Simulation summary

formula  symmetry  method  remark  theoretical band-gap energy [eV]
Rb2SnBr4  Cmmm  HSE06  -  3.37
Zn5SbO7F  P2_13  HSE06  -  3.37
LuTiO3  R-3  HSE06  -  2.54
AgCr2Se4  R-3m  r2SCAN  -  0.00
K12BaY13BiS25  P1  HSE06  -  2.08
NaHoCd2O4  Cmmm  an optimally tuned hybrid  4f levels left out  2.36
WBeSi10C12  P-42m  HSE06  -  2.29
Ca7Ta16PoO48  Fmm2  r2SCANh  -  1.56
Ba16TiOsW6O40  P1  HSE06  -  2.04
Ag15CuTa15NbO48  P1  r2SCANh  -  1.78
NiTi8O18  C2/m  r2SCAN  -  1.02
GaGe2Si15Te2  P-3m1  HSE06  -  0.00
Be2SiC2  P42/nmc  HSE06  -  1.66
V2SiS4  Pnma  r2SCAN+rVV10  -  1.42
Na2Sr4(O2)5  C2/c  r2SCAN  -  3.27
Ba15Lu15ScIr4O45  P1  r2SCAN  -  2.22
Lu2C  Fd-3m  r2SCAN+D4  -  0.00
CsLa3Ir3Si10  Cmcm  r2SCAN  -  0.00
Bi4In2S9  P-3c1  HSE06  -  1.26
Pt4Ga3Ge4  P6_3mc  LDA  -  0.00
In16OsMo7O48  Cmmm  r2SCANh  -  1.23
Be2SiS4  I-4  GW (G₀W₀@r2SCAN)  -  4.23
Na2BaBi3TcO13  P-3  HSE06  -  2.74
tetragonal strontium molybdate  -  DD-r2SCANH with spin-orbit coupling  -  6.65